Computed values

Within the RPA on a reaction (on r²SCAN's orbitals), Li₄RhH₄ (I4/m) (reaction: uptake_Li) is found to have an energy given off on taking up solid Li by the RPA of 0.38 eV per Li atom.